DFT results

ordered Zr₀.₅Ti₀.₅O₂ (C2/m, No. 12) / PBEsol / mean distance from Zr to its 6 nearest neighbours: 2.079 Å
ZrSnGe₂O₈ (P1̄, No. 2) / PBEsol / mean distance from Zr to its 6 nearest neighbours: 2.158 Å
Ba₂CaHfZr₂O₉ (Amm2, No. 38) / PBE / mean distance from Zr to its 6 nearest neighbours: 2.110 Å
ZrTiTe4 (C2/m) / PBE+D3(BJ) / mean distance from Zr to its 6 nearest neighbours: 2.858 Å / mean distance from Ti to its 6 nearest neighbours: 2.783 Å
Ca4HfZr3Te12 (P-1) / PBEsol / mean distance from Zr to its 6 nearest neighbours: 2.869 Å
Hf₂ZrIn₃C₆ (P2/m, No. 10) / PBEsol / mean distance from Zr to its 6 nearest neighbours: 2.307 Å / mean distance from Hf to its 6 nearest neighbours: 2.320 Å
Li₄ZrTiO₆ (C2, No. 5) / PBEsol / mean distance from Zr to its 6 nearest neighbours: 2.085 Å / mean distance from Ti to its 6 nearest neighbours: 1.974 Å